DFT results

According to r2SCAN+rVV10, wurtzite Zn0.67Mg0.33O with Sr on 16.7% of the cation sites (stress-free, one quasi-random Zn24Mg16Sr8O48 cell, single domain) (remark: not checked against measurements) has a C11 of 154 GPa, a C12 of 99 GPa, a C13 of 92 GPa, a C33 of 160 GPa and a C44 of 33 GPa.
At the DFT (LDA) level, wurtzite ZnO with Na on 8.33% of the cation sites and Sc on 8.33% of the cation sites (stress-free, one quasi-random Zn40Na4Sc4O48 cell, single domain) (remark: not checked against measurements) shows a C11 of 198 GPa, a C12 of 127 GPa, a C13 of 111 GPa, a C33 of 178 GPa and a C44 of 36 GPa.
At the DFT-r2SCAN level, wurtzite AlN with Sr on 25% of the cation sites and Ge on 25% of the cation sites (stress-free, one quasi-random Al24Sr12Ge12N48 cell, single domain) (remark: not checked against measurements) shows a C11 of 231 GPa, a C12 of 111 GPa, a C13 of 85 GPa, a C33 of 247 GPa and a C44 of 70 GPa.
At the DFT-PBEsol level, HfO₂:Y (Pca2₁, 12.5% cation-site substitution, 3.12% of O sites vacant for charge balance) ((001) film at +2% biaxial strain, one quasi-random Hf28Y4O62 cell, single domain, axis 1 the long one and 3 along the polarization as counted from fluorite) (remark: not checked against measurements) shows a C11 of 224 GPa, a C22 of 323 GPa, a C33 of 331 GPa, a C23 of 100 GPa, a C13 of 71 GPa and a C12 of 64 GPa.
According to DFT (LDA), polar orthorhombic (Pca21) HfO2 with Se on 3.12% of the anion sites (stress-free, Hf32O62Se2 cell, single domain, axis 1 the long one and 3 along the polarization as counted from fluorite) (remark: not checked against measurements) has a C11 of 401 GPa, a C22 of 360 GPa, a C33 of 354 GPa, a C23 of 134 GPa, a C13 of 130 GPa and a C12 of 188 GPa.
According to DFT-PBEsol, wurtzite Zn₀.₆₇Mg₀.₃₃O:Si with 4.17% cation-site substitution and 4.17% of cation sites vacant for charge compensation (stress-free, one quasi-random Zn28Mg16Si2O48 cell, single domain) (remark: not checked against measurements) has a C11 of 176 GPa, a C12 of 100 GPa, a C13 of 85 GPa, a C33 of 156 GPa and a C44 of 39 GPa.
At the DFT-PBEsol level, wurtzite ZnO with Na on 8.33% of the cation sites and compensating vacancies on 4.17% of the O sites (stress-free, one quasi-random Zn44Na4O46 cell, single domain) (remark: not checked against measurements; the gap is narrow, which makes responses unsure) shows a C11 of 159 GPa, a C12 of 96 GPa, a C13 of 85 GPa, a C33 of 172 GPa and a C44 of 30 GPa.
At the DFT (LDA) level, polar orthorhombic (Pca21) Hf0.5Zr0.5O2 with N on 3.12% of the anion sites and compensating vacancies on 1.56% of the O sites ((001) film at -2% biaxial strain, one quasi-random Hf16Zr16O61N2 cell, single domain, axis 1 the long one and 3 along the polarization as counted from fluorite) (remark: not checked against measurements) shows a C11 of 465 GPa, a C22 of 411 GPa, a C33 of 438 GPa, a C23 of 162 GPa, a C13 of 157 GPa and a C12 of 216 GPa.
According to DFT-HSE06, polar Pca2₁ ZrO₂ with cation-site fractions of 3.12% Ca and 3.12% W (stress-free, one quasi-random Zr30CaWO64 cell, single domain, axis 1 the long one and 3 along the polarization as counted from fluorite) (remark: not checked against measurements) has a C11 of 296 GPa, a C22 of 381 GPa, a C33 of 375 GPa, a C23 of 121 GPa, a C13 of 79 GPa and a C12 of 110 GPa.
According to DFT (LDA), non-centrosymmetric orthorhombic Pca21 Hf₀.₅Zr₀.₅O₂ co-substituted with N on 3.12% of the anion positions and F on 3.12% of the anion positions (stress-free, one quasi-random Hf16Zr16O60N2F2 cell, single domain, axis 1 the long one and 3 along the polarization as counted from fluorite) (remark: not checked against measurements) has a C11 of 417 GPa, a C22 of 407 GPa, a C33 of 403 GPa, a C23 of 142 GPa, a C13 of 133 GPa and a C12 of 168 GPa.
At the DFT-r2SCAN level, Hf₀.₂₅Zr₀.₇₅O₂:Ga (Pca2₁, 12.5% cation-site substitution, 3.12% of O sites vacant for charge balance) (stress-free, one quasi-random Zr21Hf7Ga4O62 cell, single domain, axis 1 the long one and 3 along the polarization as counted from fluorite) (remark: not checked against measurements; the polar phase is strongly distorted) shows a C11 of 286 GPa, a C22 of 356 GPa, a C33 of 361 GPa, a C23 of 123 GPa, a C13 of 84 GPa and a C12 of 115 GPa.
According to DFT (LDA), polar orthorhombic (Pca21) Hf0.5Zr0.5O2 with Sn on 6.25% of the cation sites ((111) film at -2% biaxial strain, one quasi-random Hf15Zr15Sn2O64 cell, single domain, axis 1 the long one and 3 along the polarization as counted from fluorite) (remark: not checked against measurements) has a C11 of 448 GPa, a C22 of 416 GPa, a C33 of 381 GPa, a C23 of 143 GPa, a C13 of 146 GPa and a C12 of 195 GPa.